Calculated properties

Fe₂Co₃, thin film exposing the (0001) face, about 8 Å thick ({111} on the underlying cubic axes) / HSE (remark: doubtful: the result may owe much to the strain of another method's geometry) / work function: 3.88 eV
Pd₇AuNi₄Zn₄ in Immm, orthorhombic, close pair / r²SCAN / density of states within about 0.4 eV of the Fermi level: 0.606 states/eV per atom / spin polarisation near the Fermi level: -58.39 % / net spin moment of the cell: 7.895 μB / largest spin moment on one atom: 0.922 μB